Benchmark for FeCr2S4 (C2/m)

Density: calculated: DFT-r2SCAN 5.04 g/cm³; DFT-PBEsol 5.299 g/cm³; DFT-PBE 4.6 g/cm³ | measured: 4.19 g/cm³ (Cr3S4 type)